Compound	Space group	System	Theory	Remark	Change in the work of rigid separation from the pure host value, per carbon atom [eV]	Maximum traction under rigid separation (estimated at the r2SCAN peak-traction opening) [GPa]	Peak traction change Δσ_max/σ_max,0 relative to the pure crystal (estimated at the r²SCAN peak opening) [%]
CoSi2	Fm-3m	cleavage through a sheet of C on Si sites in the (111) plane, fluorite-type structure, 2.05 C per nm² or 1 per 4 primitive cells of the plane, neutral cell, cut between atomic planes 1.53 Å apart, with Si outermost on both sides	r2SCAN+rVV10 on r2SCAN geometries	not checked against measurements; r2SCAN probably overstates the clean faces' magnetism	0.34	32.7	2.6